Q: What does LAK give for V$_2$RbCsAs$_4$ [F-43m, cubic] (remark: doubtful: it includes the strain energy of another functional's geometry)?
A: The heat of formation is -0.31 eV atom⁻¹.

Q: What does DFT (PBEsol) give for C$_2$GeSi$_2$ [R-3m, rhombohedral]?
A: The heat of formation is 0.86 eV atom⁻¹.

Q: What does optB88-vdW give for Al$_3$PdY$_3$Si$_2$ [P-62m, hexagonal]?
A: The heat of formation is -0.82 eV atom⁻¹.

Task: estimate the DFT (PBEsol) result for InKRb₂Br₄ [P2/m].
Answer: heat of formation -1.56 eV atom⁻¹